According to HSE, orthorhombic lanthanum ruthenium germanide La$_{2}$Ru$_{3}$Ge$_{5}$ (Ibam) (DFT-r2SCAN optimised structure, c$_{0}$ < a$_{0}$ < b$_{0}$) has a Fermi velocity averaged over the Fermi surface of 4.65 ×10⁵ m/s.
According to r²SCAN, an O atom (bonded to 1 In and 2 Ga; 3.91 Å from the defect) at interstitial H (charge +1; as a hydroxyl; nearest metals Ga at 2.4 Å, Zn at 2.6 Å, In at 2.6 Å, Ga at 2.7 Å and Zn at 2.9 Å) in amorphous InGaZnO_x (In/Ga/Zn molar ratio 1/3/2) (remark: not checked against measurements; a learned potential made the glass; without the cell's charged background, about 0.2 eV higher per unit of positive charge; with the core hole its sign may differ) has an initial-state O 1s core-level shift (CLS) from the mean O binding energy in the defect-free film of 0.32 eV and an initial-state O 1s core-level binding energy shift relative to the same atom in the defect-free structure of 0.05 eV.
According to HSE06 on r2SCAN geometries, an O atom (bonded to 3 In; 3.21 Å from the defect) at an O vacancy (charge +2; the missing O was bonded to 4 In; nearest metals In at 2.3 Å, In at 2.5 Å, In at 2.5 Å, In at 2.6 Å and In at 3.1 Å) in amorphous In$_{2}$O$_{3}$ (a-In$_{2}$O$_{3}$) (remark: such values missed their lab check; a learned potential made the glass) has a ¹⁷O quadrupolar coupling constant C_Q of 4.72 MHz.
According to DD-PBE0, F at an interstitial site in amorphous In-Ga-Zn oxide (In:Ga:Zn = 10:1:1 at. ratio) (site where it relaxes to a fluoride ion in charge state -1, F coordinated to two In atoms at 2.14 and 2.17 Å, E$_{F}$ at the CBM, relative to ½F$_{2}$) (remark: a learned potential made the glass; not checked against measurements; one site in one model) has an E$_{form}$, charge state -1 of -2.76 eV.
According to transition-state theory on r2SCAN-D4//PBE0-D3(BJ), the gas-phase reaction InH2(SH) → InH + H2S (remark: not checked against measurements) has a log10[k∞(200 °C)/s⁻¹] of -5.8, a log10[k∞(300 °C)/s⁻¹] of -2.3 and a log10[k∞(400 °C)/s⁻¹] of 0.1.
According to harmonic transition-state theory on RPBE//rev-vdW-DF2, the reaction TiCpCl3* + H* → TiCl3* + CpH* on Al-terminated γ-TiAl(110) (remark: may include the slab's own magnetism; the path may rise further; only an estimate, as no saddle converged) has a log10 k$_{fwd}$ (s⁻¹ per site, unit coverages) at 200 °C of -1.8, a log10 k$_{fwd}$ (s⁻¹ per site, unit coverages) at 300 °C of 0.6, a log10 k$_{fwd}$ (s⁻¹ per site, unit coverages) at 400 °C of 2.3 and a log10 of the site-normalized backward rate constant in s⁻¹ at unit coverages, 300 °C of 6.7.
At the LAK on r2SCAN geometries level, an O atom (bonded to 4 Zn; 3.66 Å from the defect) at interstitial H (charge -1; as a hydroxyl; nearest metals Zn at 2.3 Å, Ga at 2.3 Å, In at 2.6 Å, In at 2.8 Å and In at 2.8 Å) in amorphous InGaZnO4 of low density (4.75 g/cm³) (remark: such values missed their lab check; a learned potential made the glass; it may ionize in a larger cell; metals trap two of the electrons, and in HSE06 such forms are almost never as stable as charge +1; includes a lasting rearrangement of the glass) shows a ¹⁷O quadrupolar coupling constant C_Q of -2.40 MHz.
According to r2SCAN+rVV10, a bilayer of H-WSTe (S-W-Te from the bottom) on MoSe2 with its upper layer shifted 5/6 of the cell's long diagonal from AbA AcA stacking (sites lettered from the bottom, anions in capitals, strained to a common lattice, AbA BaB is at 1/3) (remark: not checked against measurements) has a ΔE relative to AbA BaB stacking of 48.73 meV per unit cell, a d$_{int}$ (distance between the layers' facing atomic planes) of 3.512 angstrom and an electrostatic potential difference (vacuum above minus vacuum below) of 1427.3 mV.